Computed values

Q: What does r²SCAN+rVV10 on rescaled rev-vdW-DF2 geometries give for Sn in place of one Rh atom 4.0 Å below the Rh(110) surface (remark: the same calculation in rev-vdW-DF2 missed its lab check on pure metals)?
A: The energy change on replacing one rhodium atom with tin (source: solid α-tin, sink: solid rhodium) is -0.77 eV.

Task: estimate the BEEF-vdW on rescaled rev-vdW-DF2 geometries result for a single Br_Si defect 0.4 Å beneath the Si-terminated NbSi₂(10-12) surface (Br relaxes off the site) (remark: the same calculation in rev-vdW-DF2 missed its lab check on pure metals).
Answer: Br_Si defect formation energy with chemical potentials fixed by gas-phase HBr minus ½ H₂ for Br and the elemental solid for Si -1.13 eV and energy of segregation from the corresponding site 4.1 Å deep to this site (negative if favorable) -4.31 eV

Task: estimate the rev-vdW-DF2 result for a single In_Al defect 4.0 Å beneath the Al-terminated Al₃Ti(110) surface (remark: this method missed its lab check on pure metals; not fully relaxed).
Answer: substitutional incorporation energy (In source: gaseous InH₃ minus 3/2 H₂, Al sink: crystalline Al) -1.24 eV

Q: What does r²SCAN+rVV10 on rescaled rev-vdW-DF2 geometries give for S-doped Ru(10-10) (one substitutional dopant, site 4.6 Å below the surface) (remark: the same calculation in rev-vdW-DF2 missed its lab check on pure metals)?
A: The substitution energy ΔE_sub (S reservoir: H₂S gas minus H₂, Ru reservoir: solid Ru) is 2.11 eV.

Task: estimate the BEEF-vdW on rescaled rev-vdW-DF2 geometries result for substitutional Pt at the Mo site 0.1 Å below the Mo/Si-terminated (110) surface of tetragonal MoSi₂ (remark: the same calculation in rev-vdW-DF2 missed its lab check on pure metals).
Answer: substitutional formation energy E_form (Pt supplied by solid platinum, Mo removed to solid molybdenum) -1.13 eV and energy of segregation from the corresponding site 4.6 Å deep to this site (negative if favorable) -3.12 eV

Q: What does r²SCAN+rVV10 on rescaled rev-vdW-DF2 geometries give for substitutional Nb at the Ni site 4.0 Å below the Ni/Si-terminated NiSi(111) surface (axes b < a < c) (remark: the same calculation in rev-vdW-DF2 missed its lab check on pure metals)?
A: The formation energy of substitutional Nb on the Ni site, referenced to solid Nb and ferromagnetic solid Ni is 1.79 eV.

Task: estimate the rev-vdW-DF2 result for Zn in place of one Si atom in the top plane of the Ru/Si-terminated CsCl-type RuSi(110) surface (remark: this method missed its lab check on pure metals).
Answer: substitutional formation energy E_form (Zn supplied by solid zinc, Si removed to solid silicon) 0.52 eV and energy of segregation from the corresponding site 4.2 Å deep to this site (negative if favorable) -0.24 eV

Q: What does RPBE on rescaled rev-vdW-DF2 geometries give for C in place of one Ti atom 1.3 Å below the Al-terminated γ-TiAl(110) surface (indices of the four-atom cell, C relaxes off the site) (remark: the same calculation in rev-vdW-DF2 missed its lab check on pure metals; metastable, as a structure with a displaced host atom lies lower)?
A: The E_sub (C from CH₄(g) − 2 H₂(g), Ti to Ti(s)) is 3.18 eV and the energy of segregation from the corresponding site 4.2 Å deep to this site (negative if favorable) is 0.28 eV.

Q: What does BEEF-vdW on rescaled rev-vdW-DF2 geometries give for Sn substituting for one Si atom at a depth of 4.4 Å in Co/Si-terminated CoSi(100) (remark: the same calculation in rev-vdW-DF2 missed its lab check on pure metals; the clean slab may be magnetic)?
A: The energy change on replacing one silicon atom with tin (source: solid α-tin, sink: solid silicon) is 2.55 eV.

Q: What does rev-vdW-DF2 give for Zn-doped Pd(100) (one substitutional dopant, site 1.9 Å below the surface) (remark: this method missed its lab check on pure metals)?
A: The substitutional formation energy E_form (Zn supplied by solid zinc, Pd removed to solid palladium) is -1.53 eV and the energy of segregation from the corresponding site 3.9 Å deep to this site (negative if favorable) is -0.05 eV.

Task: estimate the r²SCAN+rVV10 on rescaled rev-vdW-DF2 geometries result for Mo in place of one Si atom 5.1 Å below the Si-terminated C49-TiSi2(021) surface (axes a < c < b) (remark: the same calculation in rev-vdW-DF2 missed its lab check on pure metals; the real surface would probably be partly covered by its own adatoms).
Answer: substitutional formation energy E_form (Mo supplied by solid molybdenum, Si removed to solid silicon) 2.29 eV

Q: What does RPBE on rescaled rev-vdW-DF2 geometries give for Ge in place of one N atom in the top plane of the N-terminated ε-TaN(10-11) surface (Ge relaxes off the site) (remark: the same calculation in rev-vdW-DF2 missed its lab check on pure metals; metastable, as the impurity lies lower away from the site)?
A: The substitution energy (Ge taken from solid Ge, N returned to gaseous NH3 minus 3/2 H2) is 1.05 eV and the energy of segregation from the corresponding site 4.8 Å deep to this site (negative if favorable) is -4.71 eV.

Q: What does r²SCAN+rVV10 on rescaled rev-vdW-DF2 geometries give for substitutional Sb on the Si site 3.5 Å below the Ni-terminated δ-Ni₂Si(100) surface (axes b < a < c) (remark: the same calculation in rev-vdW-DF2 missed its lab check on pure metals; the clean slab may be magnetic)?
A: The substitutional incorporation energy (Sb source: gaseous SbH₃ minus 3/2 H₂, Si sink: crystalline Si) is 0.61 eV.

Q: What does PBEsol on r²SCAN geometries give for amorphous Ta₇₅Si₂₅ with one Ta atom replaced by Na (mean over sites) (remark: not checked against measurements; a learned potential made the glass)?
A: The E_f of the substitutional defect relative to bulk Na and bulk Ta is 3.08 eV.

Task: estimate the BEEF-vdW on rescaled rev-vdW-DF2 geometries result for Br in place of one Co atom in the top plane of the Co/Si-terminated CoSi2(110) surface (Br relaxes off the site) (remark: the same calculation in rev-vdW-DF2 missed its lab check on pure metals).
Answer: E_sub (Br from HBr(g) − ½ H₂(g), Co to FM bulk Co) 0.15 eV and energy of segregation from the corresponding site 3.8 Å deep to this site (negative if favorable) -4.24 eV

Task: estimate the r²SCAN+rVV10 on rescaled rev-vdW-DF2 geometries result for Pt in place of one Si atom 0.5 Å below the Si-terminated tetragonal WSi2(112) surface (remark: the same calculation in rev-vdW-DF2 missed its lab check on pure metals).
Answer: substitutional formation energy E_form (Pt supplied by solid platinum, Si removed to solid silicon) -0.48 eV and energy of segregation from the corresponding site 4.4 Å deep to this site (negative if favorable) -2.59 eV

Task: estimate the r²SCAN+rVV10 on rescaled rev-vdW-DF2 geometries result for N_Cu in the outermost atomic layer of Cu(100) (N relaxes off the site) (remark: the same calculation in rev-vdW-DF2 missed its lab check on pure metals).
Answer: substitutional incorporation energy (N source: gaseous NH₃ minus 3/2 H₂, Cu sink: crystalline Cu) 2.21 eV and energy of segregation from the corresponding site 5.4 Å deep to this site (negative if favorable) -1.50 eV

Task: estimate the BEEF-vdW on rescaled rev-vdW-DF2 geometries result for a single P_Si defect 4.5 Å beneath the Si-terminated IrSi(011) surface (axes b < a < c) (remark: the same calculation in rev-vdW-DF2 missed its lab check on pure metals).
Answer: substitutional incorporation energy (P source: gaseous PH₃ minus 3/2 H₂, Si sink: crystalline Si) 0.20 eV

Q: What does RPBE on rescaled rev-vdW-DF2 geometries give for Mo in place of one Co atom in the top plane of the ferromagnetic Co(0001) surface (remark: the same calculation in rev-vdW-DF2 missed its lab check on pure metals)?
A: The formation energy of substitutional Mo on the Co site, referenced to solid Mo and ferromagnetic solid Co is 0.89 eV and the energy of segregation from the corresponding site 4.0 Å deep to this site (negative if favorable) is 0.19 eV.

Task: estimate the RPBE on rescaled rev-vdW-DF2 geometries result for N-doped Ta(110) (one substitutional dopant, site 4.6 Å below the surface) (N relaxes off the site) (remark: the same calculation in rev-vdW-DF2 missed its lab check on pure metals).
Answer: substitutional incorporation energy (N source: gaseous NH₃ minus 3/2 H₂, Ta sink: crystalline Ta) 1.10 eV

Q: What does r²SCAN+rVV10 on rescaled rev-vdW-DF2 geometries give for Ti in place of one Al atom in the top plane of the Al-terminated θ-CuAl2(001) surface (remark: the same calculation in rev-vdW-DF2 missed its lab check on pure metals)?
A: The substitutional formation energy E_form (Ti supplied by solid titanium, Al removed to solid aluminum) is 0.16 eV and the energy of segregation from the corresponding site 4.7 Å deep to this site (negative if favorable) is 0.57 eV.

Q: What does RPBE on rescaled rev-vdW-DF2 geometries give for substitutional Mo at a top-layer Al site of the Al-terminated RuAl(100) surface (remark: the same calculation in rev-vdW-DF2 missed its lab check on pure metals; magnetic, but relaxed without spin)?
A: The substitutional formation energy E_form (Mo supplied by solid molybdenum, Al removed to solid aluminum) is 2.04 eV and the energy of segregation from the corresponding site 5.8 Å deep to this site (negative if favorable) is 1.46 eV.

Q: What does RPBE on rescaled rev-vdW-DF2 geometries give for Ta_Pt in the outermost atomic layer of Pt(111) (remark: the same calculation in rev-vdW-DF2 missed its lab check on pure metals)?
A: The substitutional formation energy E_form (Ta supplied by solid tantalum, Pt removed to solid platinum) is -2.49 eV and the energy of segregation from the corresponding site 4.6 Å deep to this site (negative if favorable) is 1.08 eV.

Task: estimate the BEEF-vdW on rescaled rev-vdW-DF2 geometries result for a substitutional oxygen impurity on a host site 2.2 Å below the stepped (211) face of iridium (O relaxes off the site) (remark: the same calculation in rev-vdW-DF2 missed its lab check on pure metals; metastable, as the impurity lies over 1 eV lower away from the site).
Answer: substitution energy ΔE_sub (O reservoir: H₂O gas minus H₂, Ir reservoir: solid Ir) 3.60 eV and energy of segregation from the corresponding site 4.6 Å deep to this site (negative if favorable) -0.60 eV

Q: What does r²SCAN+rVV10 on rescaled rev-vdW-DF2 geometries give for Pt_Mo in the outermost atomic layer of Mo(100) (remark: the same calculation in rev-vdW-DF2 missed its lab check on pure metals)?
A: The substitutional formation energy E_form (Pt supplied by solid platinum, Mo removed to solid molybdenum) is -1.59 eV and the energy of segregation from the corresponding site 4.6 Å deep to this site (negative if favorable) is -1.76 eV.

Task: estimate the PBEsol on r²SCAN geometries result for amorphous Ta₃₆Si₁₄N₅₀ with one Ta atom replaced by Na (mean over sites) (remark: not checked against measurements; a learned potential made the glass; only 1 site gave a value).
Answer: E_f of the substitutional defect relative to bulk Na and bulk Ta 1.49 eV

Q: What does BEEF-vdW on rescaled rev-vdW-DF2 geometries give for Sn_Nb in the outermost atomic layer of Nb(110) (remark: the same calculation in rev-vdW-DF2 missed its lab check on pure metals)?
A: The energy change on replacing one niobium atom with tin (source: solid α-tin, sink: solid niobium) is -1.57 eV and the energy of segregation from the corresponding site 4.6 Å deep to this site (negative if favorable) is -0.98 eV.

Q: What does RPBE on rescaled rev-vdW-DF2 geometries give for boron substituting for a single rhodium atom 0.8 Å beneath the silicon-terminated (011) surface of RhSi in the MnP structure (axes b < a < c, B relaxes off the site) (remark: the same calculation in rev-vdW-DF2 missed its lab check on pure metals)?
A: The substitutional incorporation energy (B source: gaseous BH₃ minus 3/2 H₂, Rh sink: crystalline Rh) is 2.11 eV and the energy of segregation from the corresponding site 3.3 Å deep to this site (negative if favorable) is -0.52 eV.

Q: What does RPBE on rescaled rev-vdW-DF2 geometries give for N in place of one Sc atom 4.9 Å below the Al/Sc-terminated Al3Sc(111) surface (N relaxes off the site) (remark: the same calculation in rev-vdW-DF2 missed its lab check on pure metals)?
A: The substitutional incorporation energy (N source: gaseous NH₃ minus 3/2 H₂, Sc sink: crystalline Sc) is 2.70 eV.

Task: estimate the r²SCAN result for amorphous Ta₄N₅ with one Ta atom replaced by Zr (mean over sites) (remark: not checked against measurements; a learned potential made the glass).
Answer: E_f of the substitutional defect relative to bulk Zr and bulk Ta -1.20 eV

Q: What does rev-vdW-DF2 give for substitutional As at a lattice site 2.0 Å below the ferromagnetic Ni(111) surface (remark: this method missed its lab check on pure metals)?
A: The reaction energy for substituting As for Ni, consuming AsH₃(g) and releasing 3/2 H₂(g) and ferromagnetic Ni(s) is -1.24 eV and the energy of segregation from the corresponding site 4.0 Å deep to this site (negative if favorable) is 0.03 eV.

Q: What does rev-vdW-DF2 give for a single F-for-Pt substitution 4.0 Å under the terminating Si plane of PtSi(011) (axes b < a < c, F relaxes off the site) (remark: this method missed its lab check on pure metals)?
A: The F_Pt defect formation energy with chemical potentials fixed by gas-phase HF minus ½ H₂ for F and the elemental solid for Pt is 2.11 eV.